{"formula": "a-SiO2 with a surface OH coverage of 4.1 per nm²", "case": "reaction Ru(cymene)(chd) → Ru(cymene)* + chd (with further changes of bonds; Ru(cymene)(chd) = (1,3-cyclohexadiene)(p-cymene)ruthenium), cell footprint 1.45 nm²", "xc": "optB88-vdW//r2SCAN+rVV10", "remark": "not checked against measurements; one patch of a glass that a learned potential made; the slab has a lower form", "ΔE, separated reactants → separated products, annealed surface [eV]": 0.47}
{"formula": "adsorbate-free Si(001)-2×1 with SB steps in the rebonded configuration", "case": "reaction GeH2(g) → GeH2* (addition to dangling bonds; the Ge atom bridges the two sites) at the two atoms of the upper terrace's last dimer (bare Si and bare Si), cell cross-section 4.73 nm² parallel to the surface", "xc": "rev-vdW-DF2//r2SCAN+rVV10", "remark": "not checked against measurements; the steps were kept buckled, though a level form with spins is lower in some methods", "energy of the product at the best site found, relative to the separated reactants [eV]": -2.67}
{"formula": "clean Ru(0001)", "case": "reaction RuO4 → RuO3* + O* at a full inhibitor layer of pyridine (bound by pyridine → pyridine*; 2.5 per nm²), cell footprint 1.57 nm²", "xc": "optB88-vdW//r2SCAN+rVV10", "remark": "not checked against measurements; other bonds change too", "E(adsorbed products) − E(separated reactants) [eV]": -3.09}
{"formula": "amorphous Si3N4 with 4.3 NH2 and 4.3 NH per nm²", "case": "reaction [C5H7O2]* + RuCpEt(CO)2 → [C5H7O2]Ru(C5H5)Et(CO)* + CO (RuCpEt(CO)2 = dicarbonyl(cyclopentadienyl)(ethyl)ruthenium) at a full inhibitor layer of acetylacetone (enol) (bound by Hacac + NH2* → C5H7O2* + NH3; 3.4 per nm²), less one molecule per cell,, 1.16 nm² cell", "xc": "HSE06-D3(BJ)//r2SCAN+rVV10", "remark": "not checked against measurements; its edge-sharing tetrahedra may be unusually reactive; one patch of a glass that a learned potential made; the separated products may be too high; the slab has a lower form", "ΔE_rxn (separated reactants → separated products) [eV]": 1.09}
{"formula": "reaction cyclo[CH(Si)CHCHCHCH]* → (Cp)* + Si* on Ru/Si-terminated CsCl-type RuSi(110)", "xc": "optB88-vdW//rev-vdW-DF2", "remark": "not checked against measurements", "energy change of the surface reaction, each species adsorbed on its own [eV]": 0.29}
{"formula": "elementary step TaH3* + * → TaH2* + H* on TaSi2(10-12) with Si termination", "xc": "rev-vdW-DF2", "remark": "this method puts whole depositions too far uphill; the surface itself rearranges", "energy change of the surface reaction, each species adsorbed on its own [eV]": -0.09}
{"formula": "otherwise clean Ge(001)-2×1, strained by −1.5% in its plane", "case": "reaction Cl* + H* → HCl(g) (recombinative desorption) at the two atoms of one dimer (Ge-Cl and Ge-H), 2.48 nm² cell", "xc": "rev-vdW-DF2//r2SCAN+rVV10", "remark": "not checked against measurements", "ΔE to the non-interacting products (reaction energy) [eV]": 1.56, "ΔE_rxn (adsorbed products, before desorption) [eV]": 1.32, "E_des of the gaseous product [eV]": 0.25}
{"formula": "the reaction CH3OH* → CH3O* + H* on Ir(211)", "xc": "optB88-vdW//rev-vdW-DF2", "remark": "not checked against measurements", "energy change of the surface reaction, each species adsorbed on its own [eV]": -0.75}
{"formula": "Rh(CH2CHCH2)2(CH2CHCH)* → Rh(CH2CHCH2)2* + CH2CHCH* on Rh(111)", "xc": "r2SCAN+rVV10//rev-vdW-DF2", "remark": "this method puts whole depositions too far uphill; the slab's lower magnetic state isn't used", "energy change of the surface reaction, each species adsorbed on its own [eV]": -0.18}
{"formula": "a-Ta2O5 with a surface OH coverage of 4.7 per nm²", "case": "reaction [C5H13O2Si]* + Ru(tmm)(CO)3 → [C5H13O2Si]Ru(tmm)(CO)2* + CO (Ru(tmm)(CO)3 = tricarbonyl(trimethylenemethane)ruthenium) at a full inhibitor layer of trimethoxy(propyl)silane (bound by Si(nPr)(OMe)3 + H* → SiC5H13O2* + CH4O; 1.6 per nm²), less one molecule per cell,, cell footprint 1.27 nm²", "xc": "optB88-vdW//r2SCAN+rVV10", "remark": "not checked against measurements; one patch of a glass that a learned potential made; the slab has a lower form", "E(adsorbed products) − E(separated reactants) [eV]": 0.53, "ΔE_rxn (separated reactants → separated products) [eV]": 0.91}
{"formula": "Sc(C2H4)Br2* dissociation into ScBr2* and C2H4* on the Al/Sc-terminated Al3Sc(111) surface", "xc": "rev-vdW-DF2", "remark": "this method puts whole depositions too far uphill", "energy change of the surface reaction, each species adsorbed on its own [eV]": 0.03}
{"formula": "a-Al2O3 with a surface OH coverage of 7.2 per nm²", "case": "reaction [C5H7O2]* + AlMe2(OiPr) → Me* + [C5H7O2]AlMe(OiPr)* (AlMe2(OiPr) = isopropoxodimethylaluminium) at a full inhibitor layer of acetylacetone (enol) (bound by Hacac + OH* → C5H7O2* + H2O; 3.6 per nm²), less one molecule per cell,, cell footprint 1.11 nm²", "xc": "HSE06-D3(BJ)//r2SCAN+rVV10", "remark": "not checked against measurements; one patch of a glass that a learned potential made; the slab has a lower form", "E(adsorbed products) − E(separated reactants) [eV]": -0.87}